Calculated properties

## Bi2Sb4O8BrCl [I4/mmm]
LDA results
V/N: 16.0 A^3/atom

## Mg2HfPb [P4/mmm]
PET-MAD-S 1.6 (machine-learned potential) results
V/N: 22.1 A^3/atom

## F₆PdTl₂ [P-3m1, No. 164]
r²SCAN results
V/N: 15.9 A^3/atom

## Sc3ZnN [Cmcm]
MACE-MPA-0 (machine-learned potential) results
V/N: 17.2 A^3/atom

## AgTiZr [P4/nmm, No. 129]
LDA results
V/N: 17.9 A^3/atom

## Al₆BiGa₂P₆Sb [Cm, No. 8]
r²SCAN results
V/N: 22.7 A^3/atom

## S₆TaZr₂ [C2/m, No. 12]
rVV10 results
V/N: 21.9 A^3/atom

## MgRh₃V₂ [P4/mmm, No. 123]
r²SCAN results
V/N: 14.0 A^3/atom